Relaxed structures from a DFT study of B substituting for Si at the Σ5 (310)[001] symmetric tilt grain boundary in diamond-cubic Si

They can include metastable forms and reference structures, such as a clean host or a free molecule. Learned potentials proposed many of the starting structures, and made any amorphous part.

A periodic cell (BSi143, charge -1), relaxed in r2SCAN:
144
Lattice="5.4442 8.6081 0 -5.4442 8.6081 0 0 0 31.271" pbc="T T T"
Si -0.737 3.42 0.421
Si -0.722 12.04 0.415
Si -2.53 10.485 0.932
Si -1.749 5.468 1.024
Si 2.907 10.47 0.96
Si -1.74 14.079 1.016
Si -0.312 7.243 1.724
Si -0.312 15.857 1.728
Si 1.072 3.024 1.916
Si 1.076 11.642 1.931
Si -1.622 9.035 2.584
Si 3.824 9.022 2.624
Si 2.346 4.776 2.775
Si 2.346 13.4 2.803
Si 1.025 6.526 3.545
Si -0.252 2.085 3.604
Si -0.259 10.689 3.6
Si 0.998 15.143 3.57
Si -1.625 3.862 4.417
Si -3.015 8.234 4.356
Si 2.453 8.179 4.408
Si -1.661 12.447 4.405
Si -0.258 5.603 5.29
Si -4.364 9.901 5.341
Si 1.103 9.877 5.307
Si -0.369 14.234 5.277
Si -1.655 7.324 6.087
Si 2.447 11.625 6.128
Si -3.016 11.667 6.17
Si 3.628 7.221 6.286
Si 1.058 13.354 6.935
Si 1.228 4.938 7.042
Si -0.238 8.975 7.01
Si 5.109 8.969 6.983
Si -3.028 6.456 7.817
B 2.419 6.456 7.817
Si -1.6 10.743 7.816
Si 3.844 10.777 7.819
Si -0.238 3.937 8.625
Si 1.228 7.974 8.593
Si -4.386 8.166 8.699
Si -0.336 12.551 8.652
Si -1.816 14.299 9.349
Si -1.655 5.589 9.547
Si -2.997 9.896 9.506
Si 2.428 9.854 9.465
Si 1.103 3.035 10.328
Si -0.258 7.309 10.345
Si 1.081 11.62 10.294
Si -0.369 15.895 10.357
Si 2.453 4.734 11.226
Si -1.625 9.05 11.218
Si 3.784 9.073 11.229
Si 2.429 13.287 11.279
Si -0.258 2.223 12.035
Si -0.252 10.828 12.031
Si 1.026 6.386 12.09
Si 0.998 14.986 12.065
Si -3.098 8.121 12.832
Si 2.346 8.137 12.86
Si -1.62 12.498 13.01
Si -1.621 3.877 13.05
Si -4.368 9.878 13.704
Si 1.073 9.889 13.718
Si -0.312 5.669 13.911
Si -0.312 14.271 13.907
Si -1.749 7.444 14.611
Si 3.705 7.442 14.619
Si 2.915 11.036 14.702
Si -2.537 11.051 14.675
Si -0.737 9.492 15.214
Si 4.723 9.481 15.22
Si 0.72 5.186 15.996
Si 0.722 13.79 15.992
Si -2.915 6.736 16.518
Si 2.531 6.736 16.521
Si 1.739 3.142 16.586
Si 1.736 11.746 16.598
Si 0.31 1.364 17.302
Si 0.299 9.97 17.301
Si -1.076 5.586 17.506
Si -1.073 14.193 17.506
Si -3.83 8.181 18.175
Si 1.611 8.182 18.173
Si -2.353 3.834 18.36
Si -2.353 12.441 18.355
Si -1.025 2.087 19.126
Si -1.028 10.695 19.128
Si 0.251 6.526 19.192
Si 0.253 15.134 19.191
Si -2.44 9 19.942
Si 3.003 9.001 19.939
Si 1.653 4.761 19.989
Si 1.653 13.37 19.993
Si 0.31 3.005 20.84
Si 0.31 11.614 20.841
Si -1.1 7.328 20.916
Si 4.343 7.328 20.913
Si -2.446 5.587 21.744
Si 2.997 5.586 21.741
Si -3.774 9.895 21.704
Si 1.671 9.896 21.703
Si -1.062 3.857 22.564
Si -5.162 8.202 22.604
Si 0.284 8.202 22.605
Si -1.064 12.465 22.564
Si -3.813 6.457 23.453
Si 1.632 6.457 23.453
Si -2.421 10.76 23.453
Si 3.023 10.761 23.453
Si 0.284 4.711 24.301
Si -1.062 9.056 24.341
Si 4.381 9.056 24.341
Si 0.282 13.319 24.301
Si 1.671 3.017 25.203
Si -2.447 7.327 25.161
Si 2.997 7.327 25.164
Si 1.67 11.626 25.202
Si -1.1 5.585 25.99
Si -1.101 14.193 25.992
Si 0.31 1.299 26.065
Si 0.31 9.908 26.065
Si -3.791 8.151 26.913
Si 1.653 8.152 26.917
Si -2.441 3.913 26.963
Si -2.441 12.52 26.966
Si 0.251 6.387 27.714
Si 0.252 14.995 27.714
Si -1.028 2.218 27.777
Si -1.026 10.826 27.779
Si -2.354 9.079 28.545
Si 3.091 9.08 28.551
Si 1.61 4.731 28.732
Si 1.614 13.34 28.731
Si -1.076 7.327 29.399
Si 4.371 7.328 29.4
Si 0.299 2.943 29.605
Si 0.31 11.549 29.604
Si -3.709 9.775 30.307
Si 1.739 9.771 30.319
Si -2.915 6.177 30.388
Si 2.531 6.177 30.384
Si -4.722 7.731 30.913
Si 0.719 7.727 30.91

A periodic cell (BSi143, charge -1), relaxed in r2SCAN:
144
Lattice="5.4442 8.6081 0 -5.4442 8.6081 0 0 0 31.271" pbc="T T T"
Si -0.733 3.431 0.41
Si -0.723 12.03 0.421
Si -2.534 10.482 0.938
Si 2.909 10.485 0.941
Si -1.748 5.472 1.016
Si -1.729 14.078 1.016
Si -0.314 7.247 1.724
Si -0.299 15.86 1.73
Si 1.069 3.029 1.912
Si 1.067 11.624 1.942
Si -1.622 9.037 2.595
Si 3.827 9.036 2.59
Si 2.347 4.778 2.769
Si 2.336 13.391 2.782
Si 1.024 6.523 3.543
Si -0.254 2.087 3.598
Si -0.26 10.677 3.634
Si 1.024 15.146 3.571
Si -1.658 3.848 4.397
Si -2.985 8.23 4.385
Si 2.433 8.223 4.354
Si -1.66 12.456 4.401
Si -0.314 5.597 5.252
Si -4.345 9.909 5.327
Si -0.348 14.227 5.264
Si 1.079 9.857 5.368
Si -1.619 7.347 6.141
Si 3.712 7.322 6.146
Si 2.432 11.619 6.13
Si -2.987 11.643 6.166
Si 1.053 13.357 6.948
Si 1.071 4.788 6.987
Si 5.134 9.017 6.986
Si -0.14 8.921 7.176
Si -3.027 6.453 7.822
Si -1.585 10.714 7.825
Si 2.245 6.642 7.925
Si 3.75 10.719 7.856
Si -0.326 3.878 8.659
Si -4.387 8.161 8.704
B 1.056 8.162 8.697
Si -0.323 12.523 8.666
Si 2.269 9.702 9.419
Si -1.625 5.639 9.549
Si -3 9.896 9.515
Si -1.728 14.238 9.524
Si -0.167 7.406 10.207
Si 1.092 3.028 10.329
Si 1.11 11.594 10.292
Si -0.335 15.915 10.409
Si -1.602 9.041 11.203
Si 3.73 9.065 11.193
Si 2.426 4.71 11.297
Si 2.453 13.292 11.262
Si -0.286 2.204 12.014
Si 1.006 6.427 12.038
Si -0.253 10.838 12.028
Si 1.031 14.98 12.089
Si -3.069 8.121 12.831
Si 2.346 8.132 12.863
Si -1.617 3.877 13.041
Si -1.621 12.486 13.046
Si -4.373 9.867 13.684
Si 1.072 9.89 13.715
Si -0.309 5.68 13.877
Si -0.305 14.27 13.914
Si -1.739 7.442 14.615
Si 3.71 7.442 14.618
Si -2.542 11.031 14.684
Si 2.917 11.037 14.696
Si -0.73 9.486 15.218
Si 4.726 9.481 15.213
Si 0.727 5.189 15.971
Si 0.727 13.787 15.997
Si -2.91 6.733 16.517
Si 2.537 6.733 16.517
Si 1.735 3.142 16.584
Si 1.742 11.743 16.596
Si 0.31 1.362 17.298
Si 0.307 9.968 17.302
Si -1.066 5.583 17.493
Si -1.07 14.19 17.506
Si -3.826 8.181 18.171
Si 1.617 8.179 18.171
Si -2.345 3.833 18.354
Si -2.351 12.437 18.35
Si -1.021 2.085 19.123
Si -1.024 10.693 19.125
Si 0.257 6.521 19.183
Si 0.257 15.133 19.189
Si -2.436 8.998 19.939
Si 3.008 8.999 19.937
Si 1.658 4.759 19.985
Si 1.66 13.37 19.987
Si 0.315 3.003 20.837
Si 0.315 11.614 20.836
Si -1.095 7.325 20.909
Si 4.349 7.327 20.911
Si -2.441 5.585 21.74
Si 3.002 5.585 21.738
Si -3.768 9.894 21.701
Si 1.675 9.895 21.699
Si -1.057 3.856 22.561
Si -5.156 8.201 22.602
Si 0.288 8.201 22.6
Si -1.058 12.465 22.561
Si -3.807 6.457 23.449
Si 1.637 6.456 23.449
Si -2.416 10.761 23.45
Si 3.027 10.761 23.449
Si 0.288 4.711 24.298
Si -1.057 9.056 24.338
Si 4.386 9.056 24.338
Si 0.288 13.32 24.298
Si 1.676 3.018 25.199
Si -2.442 7.328 25.159
Si 3.002 7.327 25.159
Si 1.675 11.627 25.198
Si -1.095 5.586 25.988
Si -1.096 14.195 25.988
Si 0.314 1.3 26.061
Si 0.315 9.909 26.063
Si -3.786 8.152 26.911
Si 1.658 8.153 26.912
Si -2.437 3.915 26.961
Si -2.436 12.522 26.962
Si 0.257 6.39 27.711
Si 0.256 14.998 27.712
Si -1.024 2.22 27.773
Si -1.022 10.828 27.777
Si -2.349 9.082 28.544
Si 3.095 9.082 28.546
Si 1.618 4.734 28.73
Si 1.616 13.341 28.729
Si -1.07 7.33 29.396
Si 4.374 7.331 29.398
Si 0.306 2.946 29.598
Si 0.309 11.551 29.604
Si -3.706 9.776 30.307
Si 1.739 9.773 30.311
Si -2.912 6.181 30.381
Si 2.537 6.179 30.386
Si -4.719 7.732 30.91
Si 0.724 7.729 30.911

A periodic cell (BSi143, charge -1), relaxed in r2SCAN:
144
Lattice="5.4442 8.6081 0 -5.4442 8.6081 0 0 0 31.271" pbc="T T T"
Si -0.733 3.425 0.41
Si -0.722 12.031 0.434
Si -2.534 10.481 0.941
Si 2.91 10.481 0.946
Si -1.741 5.467 1.014
Si -1.726 14.083 1.024
Si -0.313 7.245 1.728
Si -0.309 15.875 1.751
Si 1.065 3.026 1.915
Si 1.07 11.613 1.952
Si -1.619 9.037 2.594
Si 3.799 9.049 2.624
Si 2.346 4.775 2.769
Si 2.345 13.381 2.773
Si 1.02 6.512 3.547
Si -0.262 2.102 3.61
Si -0.244 10.657 3.647
Si 1.055 15.144 3.558
Si -1.677 3.856 4.421
Si -2.952 8.213 4.395
Si 2.374 8.243 4.386
Si -1.651 12.44 4.384
Si -0.314 14.207 5.228
Si -0.331 5.636 5.273
Si -4.331 9.889 5.303
Si 0.937 9.792 5.488
Si 3.763 7.317 6.08
Si 2.383 11.576 6.12
Si -1.501 7.505 6.19
Si -2.948 11.587 6.152
Si 1.095 4.73 6.929
Si 1.091 13.375 6.932
B -0.286 9.016 6.972
Si 5.154 9.013 6.974
Si -1.471 10.567 7.713
Si -2.979 6.493 7.781
Si 2.364 6.5 7.809
Si 3.8 10.762 7.811
Si 0.91 8.255 8.491
Si -0.286 3.899 8.644
Si -0.304 12.464 8.606
Si -4.368 8.156 8.693
Si -2.95 9.888 9.45
Si -1.669 5.601 9.54
Si 2.385 9.861 9.459
Si -1.692 14.184 9.507
Si 1.124 3.006 10.296
Si -0.303 7.342 10.333
Si 1.093 11.636 10.309
Si -0.323 15.895 10.384
Si 3.76 9.047 11.204
Si -1.658 9.06 11.233
Si 2.432 4.695 11.28
Si 2.435 13.3 11.284
Si -0.258 2.198 12.003
Si -0.26 10.829 12.03
Si 1.021 6.406 12.058
Si 1.021 14.993 12.098
Si -3.1 8.134 12.862
Si 2.345 8.135 12.861
Si -1.609 3.867 13.032
Si -1.623 12.484 13.046
Si -4.384 9.882 13.709
Si 1.069 9.889 13.716
Si -0.308 5.67 13.891
Si -0.314 14.271 13.918
Si -1.741 7.441 14.62
Si 3.703 7.443 14.622
Si -2.541 11.035 14.694
Si 2.913 11.038 14.694
Si -0.731 9.485 15.223
Si 4.714 9.485 15.225
Si 0.723 5.188 15.985
Si 0.722 13.791 16.001
Si -2.912 6.734 16.523
Si 2.531 6.735 16.523
Si 1.734 3.142 16.594
Si 1.739 11.748 16.596
Si 0.306 1.363 17.307
Si 0.306 9.971 17.306
Si -1.07 5.584 17.503
Si -1.074 14.193 17.511
Si -3.829 8.182 18.177
Si 1.614 8.182 18.177
Si -2.35 3.834 18.359
Si -2.353 12.441 18.359
Si -1.026 2.088 19.132
Si -1.026 10.696 19.131
Si 0.253 6.525 19.192
Si 0.254 15.135 19.195
Si -2.439 9.001 19.945
Si 3.005 9.001 19.945
Si 1.655 4.762 19.994
Si 1.656 13.371 19.993
Si 0.312 3.006 20.844
Si 0.312 11.615 20.843
Si -1.098 7.328 20.917
Si 4.346 7.329 20.918
Si -2.445 5.588 21.746
Si 2.999 5.588 21.746
Si -3.771 9.897 21.707
Si 1.672 9.897 21.707
Si -1.061 3.859 22.568
Si -5.159 8.204 22.608
Si 0.285 8.204 22.608
Si -1.061 12.467 22.568
Si -3.81 6.459 23.456
Si 1.634 6.459 23.456
Si -2.419 10.763 23.456
Si 3.024 10.763 23.457
Si 0.285 4.713 24.305
Si -1.061 9.059 24.345
Si 4.383 9.058 24.344
Si 0.285 13.323 24.305
Si 1.673 3.021 25.206
Si -2.444 7.329 25.165
Si 2.999 7.33 25.166
Si 1.672 11.63 25.206
Si -1.098 5.589 25.995
Si -1.099 14.198 25.995
Si 0.312 1.302 26.067
Si 0.312 9.912 26.07
Si -3.789 8.154 26.917
Si 1.655 8.155 26.918
Si -2.44 3.918 26.969
Si -2.438 12.524 26.968
Si 0.254 6.391 27.719
Si 0.254 15 27.719
Si -1.027 2.222 27.778
Si -1.024 10.831 27.785
Si -2.351 9.083 28.549
Si 3.092 9.084 28.551
Si 1.617 4.737 28.736
Si 1.613 13.344 28.738
Si -1.074 7.331 29.404
Si 4.372 7.335 29.404
Si 0.306 2.946 29.601
Si 0.307 11.553 29.614
Si -3.706 9.778 30.31
Si 1.737 9.773 30.317
Si -2.918 6.186 30.391
Si 2.538 6.181 30.392
Si -4.728 7.741 30.923
Si 0.723 7.728 30.915

A periodic cell (BSi143, charge -1), relaxed in r2SCAN:
144
Lattice="5.4442 8.6081 0 -5.4442 8.6081 0 0 0 31.271" pbc="T T T"
Si -0.725 3.426 0.411
Si -0.725 12.036 0.415
Si -2.531 10.48 0.938
Si 2.918 10.481 0.946
Si -1.736 5.469 1.01
Si -1.741 14.072 1.036
Si -0.309 7.245 1.723
Si -0.319 15.863 1.734
Si 1.072 3.025 1.919
Si 1.074 11.632 1.919
Si -1.616 9.034 2.593
Si 3.828 9.053 2.623
Si 2.351 4.758 2.805
Si 2.35 13.386 2.769
Si 1.027 6.519 3.542
Si 1.026 15.13 3.539
Si -0.229 2.101 3.63
Si -0.254 10.695 3.604
Si -1.65 3.866 4.406
Si -3.006 8.21 4.357
Si 2.407 8.23 4.372
Si -1.669 12.42 4.451
Si -0.321 14.199 5.233
Si -0.297 5.615 5.268
Si -4.294 9.916 5.348
Si 1.042 9.887 5.362
Si 3.768 7.318 6.093
Si -1.659 7.359 6.132
Si 2.423 11.631 6.126
Si -2.85 11.531 6.317
Si 1.115 4.701 6.939
Si 5.163 9.012 6.978
Si 1.007 13.319 6.971
Si -0.458 9.209 7.081
Si -3.063 6.438 7.816
Si 2.381 6.475 7.819
B -1.642 10.761 7.817
Si 3.81 10.761 7.817
Si -0.458 12.312 8.554
Si -0.281 3.901 8.657
Si -4.329 8.212 8.695
Si 1.007 8.203 8.664
Si -2.85 9.99 9.317
Si -1.676 5.595 9.542
Si 2.423 9.89 9.509
Si -1.659 14.162 9.502
Si 1.151 2.997 10.287
Si 1.042 11.634 10.272
Si -0.321 7.322 10.401
Si -0.297 15.906 10.366
Si 3.795 9.047 11.229
Si -1.669 9.101 11.183
Si 2.439 4.703 11.277
Si 2.408 13.291 11.262
Si -0.229 2.204 12.004
Si -0.253 10.826 12.031
Si 1.026 6.391 12.095
Si 1.027 15.002 12.092
Si -3.093 8.155 12.829
Si 2.351 8.135 12.865
Si -1.616 3.86 13.012
Si -1.616 12.487 13.041
Si -4.372 9.888 13.716
Si 1.074 9.889 13.715
Si -0.319 5.658 13.9
Si -0.309 14.276 13.911
Si -1.74 7.449 14.598
Si 3.708 7.444 14.625
Si -2.53 11.041 14.697
Si 2.918 11.04 14.689
Si -0.725 9.485 15.22
Si 4.719 9.487 15.223
Si 0.718 5.182 15.989
Si 0.724 13.794 15.994
Si -2.912 6.742 16.508
Si 2.53 6.734 16.52
Si 1.738 3.141 16.596
Si 1.742 11.751 16.59
Si 0.308 1.365 17.306
Si 0.31 9.972 17.302
Si -1.075 5.591 17.501
Si -1.073 14.193 17.506
Si -3.828 8.182 18.172
Si 1.615 8.182 18.175
Si -2.351 3.837 18.356
Si -2.351 12.442 18.359
Si -1.026 2.091 19.128
Si -1.024 10.696 19.127
Si 0.252 6.527 19.189
Si 0.254 15.135 19.19
Si -2.438 9 19.94
Si 3.006 9.002 19.941
Si 1.654 4.763 19.991
Si 1.655 13.371 19.99
Si 0.312 3.006 20.841
Si 0.312 11.614 20.841
Si -1.099 7.328 20.914
Si 4.347 7.329 20.914
Si -2.445 5.587 21.742
Si 2.999 5.588 21.742
Si -3.771 9.896 21.703
Si 1.672 9.896 21.704
Si -1.061 3.857 22.565
Si -5.159 8.202 22.604
Si 0.285 8.202 22.604
Si -1.061 12.466 22.564
Si -3.81 6.456 23.453
Si 1.634 6.457 23.453
Si -2.419 10.761 23.453
Si 3.025 10.761 23.453
Si 0.286 4.711 24.301
Si -1.061 9.055 24.341
Si 4.383 9.056 24.341
Si 0.285 13.32 24.301
Si 1.673 3.018 25.203
Si -2.445 7.325 25.163
Si 2.999 7.327 25.163
Si 1.672 11.626 25.202
Si -1.098 5.584 25.992
Si -1.099 14.193 25.991
Si 0.312 1.299 26.064
Si 0.312 9.907 26.065
Si -3.79 8.15 26.915
Si 1.655 8.15 26.915
Si -2.438 3.911 26.964
Si -2.438 12.521 26.965
Si 0.254 6.386 27.715
Si 0.252 14.994 27.716
Si -1.026 2.214 27.777
Si -1.024 10.826 27.778
Si -2.351 9.079 28.546
Si 3.093 9.076 28.55
Si 1.616 4.731 28.734
Si 1.615 13.339 28.731
Si -1.073 7.328 29.399
Si 4.37 7.323 29.405
Si 0.308 2.94 29.599
Si 0.31 11.549 29.604
Si -3.706 9.772 30.309
Si 1.743 9.77 30.316
Si -2.914 6.179 30.385
Si 2.532 6.171 30.397
Si -4.726 7.731 30.916
Si 0.724 7.727 30.911

A periodic cell (BSi143, charge -1), relaxed in r2SCAN:
144
Lattice="5.4442 8.6081 0 -5.4442 8.6081 0 0 0 31.271" pbc="T T T"
Si -0.728 3.425 0.389
Si -0.727 12.033 0.389
Si -2.534 10.48 0.915
Si 2.91 10.481 0.915
Si -1.741 5.468 0.992
Si -1.739 14.077 0.991
Si -0.31 7.244 1.705
Si -0.308 15.855 1.701
Si 1.069 3.024 1.898
Si 1.069 11.633 1.9
Si -1.618 9.036 2.571
Si 3.827 9.036 2.569
Si 2.347 4.775 2.752
Si 2.348 13.384 2.755
Si 1.023 6.518 3.53
Si 1.024 15.133 3.526
Si -0.254 2.083 3.586
Si -0.257 10.692 3.587
Si -3.005 8.219 4.34
Si 2.436 8.218 4.334
Si -1.655 3.847 4.386
Si -1.659 12.456 4.385
Si -0.313 5.599 5.246
Si -0.32 14.216 5.233
Si -4.348 9.892 5.311
Si 1.099 9.891 5.307
Si -1.668 7.325 6.101
Si 3.763 7.326 6.099
Si -3.002 11.635 6.14
Si 2.444 11.632 6.134
Si 1.061 13.364 6.948
Si 1.056 4.747 6.978
Si -0.278 9.02 7.002
Si 5.155 9.016 6.999
Si -3.028 6.459 7.84
Si 2.406 6.468 7.849
Si -1.63 10.762 7.841
Si 3.808 10.762 7.845
Si -0.288 3.882 8.719
Si -4.384 8.163 8.732
Si -0.284 12.512 8.682
Si 1.059 8.182 8.756
Si -2.997 9.894 9.545
Si -1.674 5.592 9.584
Si 2.464 9.908 9.576
Si -1.674 14.204 9.576
Si 1.088 2.989 10.415
Si 1.104 11.655 10.378
Si -0.345 7.325 10.46
Si -0.317 15.913 10.451
Si 2.431 4.691 11.317
Si -1.711 9.062 11.332
Si 3.836 9.094 11.322
Si 2.456 13.322 11.359
Si 1.023 6.392 12.131
Si -0.273 10.83 12.068
Si 1.039 15.039 12.173
Si -0.092 2.118 12.254
Si 2.347 8.138 12.895
Si -3.273 8.323 12.992
Si -1.556 3.837 13.071
Si -1.668 12.447 13.089
B -4.382 9.878 13.731
Si 1.064 9.892 13.749
Si -0.343 5.69 13.93
Si -0.344 14.246 13.932
Si -1.794 7.473 14.607
Si 3.753 7.478 14.631
Si -2.763 10.925 14.576
Si 2.968 10.997 14.707
Si -0.523 0.89 15.056
Si -0.803 9.518 15.208
Si 0.73 5.212 15.994
Si 0.732 13.776 15.996
Si -2.916 6.736 16.522
Si 2.557 6.76 16.518
Si 1.725 3.14 16.552
Si 1.756 11.729 16.583
Si 0.304 1.361 17.249
Si 0.286 9.977 17.28
Si -1.074 5.592 17.499
Si -1.066 14.189 17.502
Si -3.835 8.194 18.159
Si 1.6 8.189 18.159
Si -2.348 3.833 18.347
Si -2.356 12.433 18.318
Si -1.025 2.075 19.087
Si -1.03 10.699 19.112
Si 0.253 6.527 19.18
Si 0.257 15.141 19.179
Si -2.439 9 19.924
Si 2.998 9.005 19.92
Si 1.654 4.755 19.959
Si 1.656 13.374 19.975
Si 0.309 2.997 20.806
Si 0.309 11.618 20.822
Si -1.1 7.329 20.9
Si 4.337 7.329 20.894
Si -2.444 5.586 21.726
Si 2.995 5.582 21.715
Si -3.774 9.894 21.682
Si 1.669 9.899 21.683
Si -1.06 3.853 22.535
Si -1.064 12.466 22.544
Si -5.164 8.202 22.582
Si 0.285 8.204 22.586
Si -3.814 6.457 23.431
Si 1.632 6.454 23.427
Si -2.422 10.76 23.43
Si 3.024 10.761 23.43
Si 0.283 4.709 24.274
Si -1.063 9.057 24.32
Si 4.381 9.056 24.319
Si 0.282 13.319 24.279
Si -2.447 7.327 25.14
Si 2.998 7.325 25.137
Si 1.671 3.017 25.179
Si 1.671 11.626 25.178
Si 0.311 1.299 26.042
Si -1.1 5.584 25.965
Si 0.311 9.908 26.042
Si -1.1 14.193 25.969
Si -2.44 3.913 26.939
Si 1.653 8.15 26.889
Si -3.791 8.151 26.892
Si -2.44 12.52 26.94
Si 0.252 6.386 27.689
Si 0.252 14.995 27.691
Si -1.028 2.217 27.753
Si -1.027 10.825 27.753
Si -2.351 9.079 28.524
Si 3.092 9.078 28.523
Si 1.614 4.731 28.706
Si 1.614 13.339 28.707
Si -1.073 7.327 29.377
Si 4.371 7.328 29.377
Si 0.306 2.942 29.576
Si 0.306 11.549 29.577
Si -3.707 9.772 30.285
Si 1.736 9.771 30.286
Si -2.913 6.177 30.361
Si 2.531 6.176 30.361
Si -4.721 7.729 30.887
Si 0.723 7.727 30.889

A periodic cell (BSi143, charge -1), relaxed in r2SCAN:
144
Lattice="5.4442 8.6081 0 -5.4442 8.6081 0 0 0 31.271" pbc="T T T"
Si -0.73 3.418 0.398
Si -0.731 12.024 0.397
Si -2.537 10.472 0.924
Si 2.908 10.473 0.923
Si -1.742 5.461 1.002
Si -1.742 14.068 0.999
Si -0.313 7.242 1.712
Si -0.312 15.842 1.716
Si 1.068 3.017 1.908
Si 1.066 11.623 1.907
Si -1.626 9.03 2.583
Si 3.824 9.028 2.578
Si 2.347 4.769 2.762
Si 2.343 13.375 2.762
Si 1.026 6.518 3.531
Si 1.018 15.116 3.545
Si -0.259 2.077 3.594
Si -0.259 10.685 3.596
Si 2.44 8.213 4.348
Si -1.661 3.84 4.392
Si -3.019 8.212 4.351
Si -1.659 12.451 4.397
Si -0.319 5.6 5.236
Si -4.36 9.887 5.325
Si 1.095 9.883 5.318
Si -0.315 14.199 5.266
Si -1.677 7.317 6.103
Si 3.777 7.325 6.114
Si -3.007 11.625 6.142
Si 2.44 11.626 6.145
Si 1.055 4.75 6.955
Si -0.291 9.009 7.005
Si 5.152 9.028 7.033
Si 1.057 13.338 6.996
Si -3.03 6.451 7.848
Si 2.413 6.454 7.843
Si -1.636 10.761 7.847
Si 3.78 10.77 7.877
Si -0.296 3.91 8.693
Si -4.357 8.17 8.75
Si 1.054 8.15 8.74
Si -0.273 12.465 8.746
Si -1.692 5.595 9.607
Si -2.949 9.886 9.587
Si 2.382 9.916 9.582
Si -1.668 14.185 9.571
Si 1.114 3.022 10.35
Si -0.314 15.91 10.435
Si -0.331 7.335 10.474
Si 0.943 11.531 10.56
Si 2.485 4.655 11.338
Si 3.78 9.058 11.27
Si 2.386 13.258 11.323
Si -1.489 9.245 11.357
Si -0.26 2.221 12.056
Si 1.059 6.365 12.124
B -0.251 10.809 12.061
Si 1.063 15.023 12.127
Si -3.041 8.186 12.85
Si 2.295 8.177 12.886
Si -1.44 12.293 12.933
Si -1.625 3.878 13.067
Si 0.928 9.977 13.545
Si -4.373 9.883 13.732
Si -0.31 5.663 13.925
Si -0.324 14.222 13.88
Si -1.735 7.447 14.628
Si 3.68 7.414 14.601
Si 2.838 11.004 14.639
Si -2.513 11.039 14.676
Si -0.726 9.491 15.199
Si 4.68 9.469 15.201
Si 0.718 5.173 16.003
Si 0.715 13.785 15.978
Si -2.919 6.724 16.514
Si 2.527 6.722 16.518
Si 1.744 3.131 16.572
Si 1.731 11.736 16.569
Si 0.296 1.358 17.277
Si 0.306 9.962 17.282
Si -1.081 5.575 17.505
Si -1.076 14.18 17.496
Si -3.841 8.175 18.158
Si 1.609 8.175 18.164
Si -2.358 3.817 18.337
Si -2.356 12.429 18.346
Si -1.027 2.077 19.111
Si -1.028 10.682 19.109
Si 0.25 6.518 19.183
Si 0.249 15.124 19.178
Si -2.446 8.991 19.924
Si 3.003 8.991 19.928
Si 1.651 4.752 19.978
Si 1.65 13.357 19.972
Si 0.307 2.996 20.825
Si 0.306 11.602 20.824
Si -1.106 7.32 20.901
Si 4.341 7.317 20.901
Si -2.45 5.575 21.725
Si 2.995 5.576 21.729
Si -3.776 9.886 21.687
Si 1.669 9.886 21.688
Si -1.066 3.847 22.549
Si -1.065 12.454 22.549
Si -5.163 8.192 22.589
Si 0.28 8.193 22.589
Si -3.815 6.446 23.436
Si 1.628 6.447 23.437
Si -2.424 10.751 23.437
Si 3.02 10.751 23.438
Si 0.28 4.702 24.285
Si -1.065 9.047 24.326
Si 4.379 9.047 24.326
Si 0.281 13.309 24.285
Si -2.449 7.317 25.146
Si 2.995 7.317 25.147
Si 1.668 3.009 25.185
Si 1.668 11.617 25.186
Si 0.308 1.29 26.049
Si -1.103 5.576 25.975
Si 0.308 9.898 26.049
Si -1.103 14.184 25.975
Si -2.443 3.903 26.948
Si -3.793 8.141 26.898
Si 1.652 8.142 26.899
Si -2.443 12.512 26.947
Si 0.249 6.378 27.698
Si 0.249 14.987 27.699
Si -1.029 2.209 27.761
Si -1.03 10.816 27.761
Si -2.355 9.07 28.531
Si 3.091 9.07 28.532
Si 1.611 4.722 28.715
Si 1.612 13.331 28.715
Si -1.076 7.319 29.384
Si 4.369 7.319 29.387
Si 0.303 2.933 29.585
Si 0.303 11.541 29.584
Si -3.711 9.762 30.295
Si 1.734 9.764 30.293
Si -2.915 6.168 30.37
Si 2.527 6.169 30.37
Si -4.723 7.718 30.9
Si 0.719 7.722 30.896
